First-principles data

crystal, symmetry, method, result
VW4Se10, R3m, r2SCAN+rVV10, magnitude of the spin contribution to the vanadium magnetic moment in the presence of SOC 1.01 Bohr magnetons; total spin moment (SOC included) 0.98 μB per formula unit
ScNiRuAl, "Pmmm, no. 47", r²SCAN, resistivity–mean free path product along the worst axis 32.9 ×10⁻¹⁶ Ω m²
Y2AgGe2, "P4/mbm, no. 127", r²SCAN, Y 4d partial density of states at the Fermi level per eV per Y atom 0.76; Ag 4d partial density of states at the Fermi level per eV per Ag atom 0.095; Ge 4s partial density of states at the Fermi level per eV per Ge atom 0.013; Ge 4p partial density of states at the Fermi level per eV per Ge atom 0.24
cubic Mn2NiGa, -, r²SCAN, N(EF) 0.49 per eV per atom
Nb2Pd8Ge, Immm, r²SCAN, real dielectric function ε1(633 nm) 11; imaginary permittivity ε″ at 633 nm 34
trigonal Fe3B7O13F boracite, -, r2SCAN+U shifted to the HSE06 gap, n⊥c (λ = 589 nm) 1.70; refractive index n in the crystallographic c direction at λ = 589 nm 1.68
SrCuSi2, "P21/m, no. 11", r²SCAN, second-order elastic constant C44 76.8 GPa; second-order elastic constant C55 50.9 GPa; second-order elastic constant C66 59.3 GPa; second-order elastic constant C15 -0.7 GPa; second-order elastic constant C25 12.8 GPa; second-order elastic constant C35 -11.0 GPa
La2Ni3Ga4Al, P-4m2, r²SCAN, spectral reflectance R(λ) at 450 nm 48 %; spectral reflectance R(λ) at 550 nm 49 %; spectral reflectance R(λ) at 633 nm 55 %; spectral reflectance R(λ) at 650 nm 56 %
C12H24Ca2CoN6O24, P-1, r2SCAN+U+rVV10, Vzz(Ca) 1.71 ×10²¹ V/m²; Ca-site field-gradient asymmetry parameter 0.65; size of the Ca NMR quadrupolar coupling CQ 1.68 MHz; maximum calcium nuclear quadrupole resonance (NQR) frequency 0.345 MHz; Vzz(Co) -16.9 ×10²¹ V/m²; Co-site field-gradient asymmetry parameter 0.18
HfPdAl, "P-62m, no. 189", r²SCAN, size of the Al NMR quadrupolar coupling CQ 3.27 MHz; maximum aluminum nuclear quadrupole resonance (NQR) frequency 0.934 MHz
Sr2PdSi3, Fmmm, r²SCAN, nearest-neighbour spacing d(Si–Si) 2.38 Å; nearest-neighbour bond length d(Pd–Si) 2.41 Å; nearest-neighbour bond length d(Sr–Pd) 3.32 Å
FeAuI4, "I-4, no. 82", r2SCAN+U+rVV10, avg. Bader vol. (Fe) 14.3 Å³; avg. Bader vol. (Au) 28.3 Å³; avg. Bader vol. (I) 44.1 Å³
Cs2KHTe, P4/mmm, r2SCAN+rVV10, computed direct band gap with SOC 2.08 eV
Sc4Ir2CuZn, R-3m, r²SCAN, second-order elastic constant C11 204 GPa; second-order elastic constant C12 100 GPa; second-order elastic constant C13 89.8 GPa; second-order elastic constant C33 214 GPa; second-order elastic constant C44 42.1 GPa; second-order elastic constant C14 -13.7 GPa
LaMg2Ag2Sn2, R-3m, r²SCAN, second-order elastic constant C11 137 GPa; second-order elastic constant C12 40.0 GPa; second-order elastic constant C13 33.6 GPa; second-order elastic constant C33 103 GPa; second-order elastic constant C44 32.1 GPa; second-order elastic constant C14 24.2 GPa
NbPtZn, Immm, r²SCAN, perceptual lightness L* 82; a* 1; colour coordinate b* 3; chroma in the CIE L*a*b* colour space 3
SmRuGe, "P4/nmm, no. 129", r²SCAN, bulk modulus K 96 GPa
HoNiAl2, "Cmcm, no. 63", r²SCAN, interband contribution to ε2 at 0.5 eV 38; interband contribution to ε2 at 0.75 eV 24; interband contribution to ε2 at 1 eV 19; interband contribution to ε2 at 1.25 eV 28; interband contribution to ε2 at 1.5 eV 31; interband contribution to ε2 at 2 eV 19
NiMn2I6, "C2/m, no. 12", r2SCAN+U+rVV10 shifted to the HSE06 gap, computed absorption threshold measured from the band-gap energy 0.31 eV; direct absorption edge (α = 10 μm⁻¹) 3.26 eV; α_direct at λ = 589 nm 0.00 per μm; ideal solar cell efficiency for a 0.5 μm thick absorber with direct absorption only 10.5 %
UOs2Si2, "I4/mmm, no. 139", r²SCAN, Drude plasma frequency 2.92 eV; root mean square (RMS) electron velocity on the Fermi surface 3.03 ×10⁵ m/s; product of electrical resistivity ρ and carrier mean free path λ 19.2 ×10⁻¹⁶ Ω m²; lowest plasma frequency ωp 2.51 eV; maximum plasma frequency 3.61 eV; resistivity–mean free path product along the best axis 13.3 ×10⁻¹⁶ Ω m²
NiPt3B2, "Pm, no. 6", r²SCAN, nickel 3d occupation number per atom 8.8; DOS-weighted average of E − EF over occupied Ni 3d states -1.62 eV; platinum 5d occupation number per atom 8.9; DOS-weighted average of E − EF over occupied Pt 5d states -3.72 eV; boron 2p occupation number per atom 2.6; DOS-weighted average of E − EF over occupied B 2p states -4.98 eV
SrFeF4, C2/c, r2SCAN+U, cell volume per atom 14.4 Å^3/atom
Sr2CuWO6, "C2/m, no. 12", r²SCAN, nearest-neighbour bond length d(W–O) 1.91 Å; nearest-neighbour bond length d(Cu–O) 1.97 Å; nearest-neighbour bond length d(Sr–O) 2.48 Å
Cs3RuO3, "Cmcm, no. 63", r2SCAN+rVV10, cesium 5p occupation number per atom 5.9; centre of gravity of the occupied Cs 5p states with respect to the top of the valence band -9.74 eV; ruthenium 4d occupation number per atom 6.4; centre of gravity of the occupied Ru 4d states with respect to the top of the valence band -3.21 eV; oxygen 2p occupation number per atom 5.0; centre of gravity of the occupied O 2p states with respect to the top of the valence band -4.28 eV